crystal; functional; remark; static dielectric constant
a-As0.4Sb0.25Se0.35; r2SCAN meta-GGA; a learned potential made the glass; 18.7
amorphous Al36Si31Mg17Zr16 oxynitride with 50% N; r2SCAN meta-GGA; a learned potential made the glass; 11.6
a-In0.93Zn0.07O1.47; r2SCAN meta-GGA; a learned potential made the glass; 15.5
a-Ge0.23Se0.77; r2SCAN meta-GGA; a learned potential made the glass; 8.05
amorphous Si55B36Zr9 oxide; r2SCAN meta-GGA; a learned potential made the glass; 4.31
amorphous Ca40B30Si30 oxide; r2SCAN meta-GGA; a learned potential made the glass; 7.77
a-B0.68Na0.17P0.15O1.48; r2SCAN meta-GGA; a learned potential made the glass; 4.82
a-Sb–Te–Se (40 at.% Sb, 10 at.% Te and 50 at.% Se); r2SCAN meta-GGA; a learned potential made the glass; 33.9
amorphous Si oxynitride with 30% N; r2SCAN meta-GGA; a learned potential made the glass; 5.02
a-Al0.5Si0.28P0.12B0.1O1.76; r2SCAN meta-GGA; a learned potential made the glass; 4.94
amorphous Ge50Si11Sb9S30; r2SCAN meta-GGA; a learned potential made the glass; 17.3
a-Si0.76Zr0.24O2; r2SCAN meta-GGA; a learned potential made the glass; 6.12